Calculated properties

| crystal | case | functional | remark | result |
|---|---|---|---|---|
| normal Si-O bond near the amorphous SiO2/amorphous InGaZnO4 interface (model 2) | 2.1 Å into the amorphous SiO2 from interface 1, total charge 0, reaction: Si-O + HCl → Si-Cl + H-O | RPBE | one path at one site in one model; may include a change elsewhere in the stack; not checked against measurements | EIS − E(site⁰) − E(HCl, gas) 2.03 eV; ETS relative to neutral site + HCl(g) 3.30 eV; energy of the final state with respect to the neutral site plus free HCl 2.88 eV |
| near-interface O vacancy in HfO2/SiO2/strained Si0.75Ge0.25(001) (in-plane lattice constant of Si) | 0.3 Å into the Si0.75Ge0.25 from interface 1, the upper (001) face of Si0.75Ge0.25 against SiO2, total charge 0, reaction: among the atoms of Si-Si + HCl, a step that breaks Si-Si and O-H and forms Si-H and Si-H | HISS | one path at one site in one model; not checked against measurements | EIS − E(site⁰) − E(HCl, gas) -0.94 eV |
| O vacancy near the interfaces of HfO2 over SiO2 on Si(001) | 0.3 Å into the Si from interface 1, the upper (001) face of Si against SiO2, total charge 0, reaction: among the atoms of Si-Si + HCl, a step that breaks Si-Si, Hf-Cl and O-H and forms Si-H, Si-Cl and Si-H | r2SCAN+rVV10 | one path at one site in one model; an end point may not be fully relaxed; not checked against measurements | EIS − E(site⁰) − E(HCl, gas) -1.33 eV |